Computed values

PET-MAD-S 1.6 (machine-learned potential) predicts that a (11-20) slab of hexagonal CaAuP (P6<sub>3</sub>/mmc, No. 194) (thickness t = 8.5 Å) has a surface energy σ of 0.93 J/m^2.
rMS-RPBEl predicts that a (110) slab of cubic MgZrPtPd (F-43m, No. 216) (thickness t = 9.2 Å) (remark: doubtful: it includes the strain energy of another functional's geometry) has a surface energy σ of 1.36 J/m^2.
HSE gives a (010) slab of orthorhombic KSr<sub>2</sub>RuO<sub>5</sub> (Immm, No. 71) (thickness t = 12.2 Å) (remark: not the ground state; doubtful: it includes the strain energy of another functional's geometry) a surface energy σ of 0.96 J/m^2.
PET-OMat-S (machine-learned potential) predicts that the (001) surface of BaTeSe2 (C2/c) (10.8 Å film) has a surface energy σ of 0.16 J/m^2.
r2SCAN+SOC gives the (101) surface of Ta5Nb4Ru (P4/mmm) (9.5 Å film) (remark: doubtful: it includes the strain energy of another functional's geometry) a surface energy σ of 2.75 J/m^2.
HSE predicts that the (010) surface of Y5S6 (C2/m) (17.3 Å film) (remark: doubtful: it includes the strain energy of another functional's geometry) has a surface energy σ of 1.45 J/m^2.
Experiment gives Nb (Im-3m) a mean surface energy of 2.1 J/m² (high temperature, printed temperature unit doubtful). HSEsol gives a (111) slab of cubic Nb (Fd-3m, No. 227) (thickness t = 15.4 Å) (remark: doubtful: it includes the strain energy of another functional's geometry) a surface energy σ of 2.73 J/m^2.
r2SCAN-L gives a (100) slab of monoclinic SrIn<sub>2</sub>I<sub>4</sub> (C2/m, No. 12) (thickness t = 12.2 Å) (remark: doubtful: it includes the strain energy of another functional's geometry) a surface energy σ of 0.05 J/m^2.
GGA-PBEsol gives the (010) surface of Y2ScAlO6 (P21/c) (8.3 Å film) a surface energy σ of 1.42 J/m^2.
optB88-vdW gives the (10-10) surface of Cs3Rb2AuBi2 (R-3m) (9.1 Å film) (remark: doubtful: it includes the strain energy of another functional's geometry) a surface energy σ of 0.38 J/m^2.
HISS predicts that a (10-10) slab of rhombohedral W<sub>3</sub>Mo<sub>3</sub>Al<sub>2</sub> (R32, No. 155) (thickness t = 10.1 Å) (remark: doubtful: it includes the strain energy of another functional's geometry) has a surface energy σ of 3.43 J/m^2.
MS-B86bl predicts that the (100) surface of CuZrP2 (P4/nmm) (5.3 Å film) (remark: doubtful: it includes the strain energy of another functional's geometry) has a surface energy σ of 1.36 J/m^2.
GGA-PBEsol gives a (100) slab of tetragonal Ca<sub>6</sub>ZnGa (I4/mmm, No. 139) (thickness t = 13.1 Å) a surface energy σ of 0.62 J/m^2.
r²SCAN predicts that a (111) slab of delta-TiH<sub>2</sub> (thickness t = 7.6 Å) has a surface energy σ of 1.34 J/m^2.
BEEF-vdW predicts that a (100) slab of monoclinic Ir<sub>3</sub>Zn<sub>7</sub> (C2/m, No. 12) (thickness t = 13.3 Å) (remark: doubtful: it includes the strain energy of another functional's geometry) has a surface energy σ of 1.58 J/m^2.
GGA-PBEsol predicts that a (11-20) slab of trigonal MgPbSnS<sub>3</sub> (P3m1, No. 156) (thickness t = 9.9 Å) has a surface energy σ of 0.47 J/m^2.
r2SCAN+D3(BJ) gives the (100) surface of In2BP3 (I-4m2) (7.5 Å film) (remark: doubtful: it includes the strain energy of another functional's geometry) a surface energy σ of 0.73 J/m^2.
r²SCAN predicts that the (100) surface of RbAgO2 (Cmcm) (4.6 Å film) has a surface energy σ of 0.18 J/m^2.
GGA-PBEsol gives the (010) surface of TiHf2NbO8 (Cmmm) (10.2 Å film) a surface energy σ of 0.86 J/m^2.
PET-MAD-S 1.6 (machine-learned potential) predicts that a (001) slab of tetragonal La<sub>5</sub>PSb<sub>4</sub> (I4/mmm, No. 139) (thickness t = 15.9 Å) has a surface energy σ of 0.53 J/m^2.
rev-vdW-DF2 predicts that a (110) slab of tetragonal ZnAl (P4/mmm, No. 123) (thickness t = 7.9 Å) (remark: doubtful: it includes the strain energy of another functional's geometry) has a surface energy σ of 0.96 J/m^2.
r²SCAN gives a (100) slab of monoclinic Ca<sub>2</sub>Rh<sub>2</sub>Sb (C2/c, No. 15) (thickness t = 19.2 Å) a surface energy σ of 1.19 J/m^2.
GGA-PBEsol gives a (10-10) slab of rhombohedral Ti<sub>2</sub>Ni<sub>3</sub>Cu<sub>3</sub> (R32, No. 155) (thickness t = 7.8 Å) a surface energy σ of 2.29 J/m^2.
r²SCAN predicts that the (010) surface of TaNbMo2 (Cmm2) (9.2 Å film) has a surface energy σ of 2.67 J/m^2.